Computed values

| formula | symmetry | case | method | nearest-neighbor distance averaged over all atoms [Å] | slab thickness between the outermost nuclei [Å] | closest atom–atom distance [Å] |
|---|---|---|---|---|---|---|
| (11-20)-oriented ordered In<sub>0.25</sub>Al<sub>0.75</sub>P<sub>0.5</sub>Sb<sub>0.5</sub> surface | P3m1, #156 | 8.3 Å thick film | HSE06 | 2.475 | 7.129 | 2.308 |
| (100)-oriented Hf<sub>4</sub>Se surface | I-42d, #122 | 12.4 Å thick film | r²SCAN | 2.717 | 11.09 | 2.656 |